DFT results

Task: estimate the HSE06 result for monoclinic LaAlTeSe (Pm).
Answer: energy of formation -1.39 eV per atom